{"formula": "NbWSnP", "sg": "Imm2", "xc": "r²SCAN", "dimensionless electron–phonon coupling λel-ph": 0.193, "electronic mean free path ℓ at room temperature [nm]": 12.57}